| crystal | symmetry | theory | remark | result |
|---|---|---|---|---|
| MnScF₇ | No. 4 | r²SCAN+U and HSE06 | signs depend on the cell's orientation | piezoelectric stress coefficient (e34) -0.05 C/m²; piezoelectric stress coefficient (e36) -0.17 C/m² |
| BaAg₂SnSeS₃ | No. 1 | r²SCAN+rVV10 and r²SCAN | signs depend on the cell's orientation | piezoelectric stress coefficient (e11) 0.22 C/m²; piezoelectric stress coefficient (e12) -0.01 C/m²; piezoelectric stress coefficient (e13) 0.01 C/m²; piezoelectric stress coefficient (e14) 0.00 C/m²; piezoelectric stress coefficient (e15) 0.01 C/m²; piezoelectric stress coefficient (e16) -0.04 C/m² |
| CaAg2GeS4 | I222 | r2SCAN meta-GGA | signs depend on the cell's orientation | piezoelectric stress coefficient (e14) 0.61 C/m²; piezoelectric stress coefficient (e25) 0.29 C/m²; piezoelectric stress coefficient (e36) 0.76 C/m² |
| MgNbRuIn | F-43m | r2SCAN meta-GGA | signs depend on the cell's orientation | piezoelectric stress coefficient (e14) -3.23 C/m² |
| Ag3InF8 | P1 | PBEsol+U | signs depend on the cell's orientation | piezoelectric stress coefficient (e21) 0.01 C/m²; piezoelectric stress coefficient (e22) -0.13 C/m²; piezoelectric stress coefficient (e23) 0.01 C/m²; piezoelectric stress coefficient (e24) -0.03 C/m²; piezoelectric stress coefficient (e25) 0.05 C/m²; piezoelectric stress coefficient (e26) 0.00 C/m² |
| Lu(CH3ON)2(HCO2)3 | C2 | r2SCAN meta-GGA | signs depend on the cell's orientation | piezoelectric stress coefficient (e34) 0.03 C/m²; piezoelectric stress coefficient (e36) 0.11 C/m² |
| Y₃RuO₇ | No. 20 | r²SCAN and HSE06 | signs depend on the cell's orientation | piezoelectric stress coefficient (e14) -0.20 C/m²; piezoelectric stress coefficient (e25) 0.05 C/m²; piezoelectric stress coefficient (e36) -0.06 C/m² |
| Cu2ZnZrS4 | I-42m | r2SCAN meta-GGA | signs depend on the cell's orientation | piezoelectric stress coefficient (e14) 0.13 C/m²; piezoelectric stress coefficient (e36) 0.15 C/m² |
| LaAgTa₂O₇ | No. 119 | r2SCAN meta-GGA | signs depend on the cell's orientation | piezoelectric stress coefficient (e15) 0.53 C/m²; piezoelectric stress coefficient (e31) 0.18 C/m² |
| AlB12C2 | Cm | r²SCAN and HSE06 | signs depend on the cell's orientation | piezoelectric stress coefficient (e11) -0.73 C/m²; piezoelectric stress coefficient (e12) 0.57 C/m²; piezoelectric stress coefficient (e13) 0.50 C/m²; piezoelectric stress coefficient (e15) -0.60 C/m²; piezoelectric stress coefficient (e24) 0.11 C/m²; piezoelectric stress coefficient (e26) -0.45 C/m² |
| Ba₃Mo₂O₈ | No. 5 | r²SCAN+U and HSE06 | signs depend on the cell's orientation | piezoelectric stress coefficient (e14) -0.45 C/m²; piezoelectric stress coefficient (e16) -0.34 C/m²; piezoelectric stress coefficient (e21) -0.71 C/m²; piezoelectric stress coefficient (e22) -1.07 C/m²; piezoelectric stress coefficient (e23) -0.73 C/m²; piezoelectric stress coefficient (e25) -0.41 C/m² |
| HgCdS2 | R3m | r²SCAN+rVV10 and r²SCAN | signs depend on the cell's orientation | piezoelectric stress coefficient (e15) -0.30 C/m²; piezoelectric stress coefficient (e22) -0.46 C/m²; piezoelectric stress coefficient (e31) -0.26 C/m²; piezoelectric stress coefficient (e33) 0.54 C/m² |